First-principles data

At the r²SCAN+rVV10 level, the etch step (*Ge)(*GeH)GeI2 + HI(g) → (*Ge)GeI3 + *GeH2 (HI breaking the Ge-Ge chain bond; once the site has reacted with 1 HI) on Ge(110), with one H on each top Ge atom (1.36 nm² cell) (remark: other bonds change too; the saddle covers only a later part of the step) shows a Ge-I distance at the transition state (a bond that the reaction forms) of 4.01 Å, a Ge-H distance at the transition state (a bond that the reaction forms) of 1.78 Å, a scissile I–H bond length in the transition structure of 1.93 angstrom and a TS bond distance of the Ge–Ge bond cleaved in the reaction of 3.34 angstrom.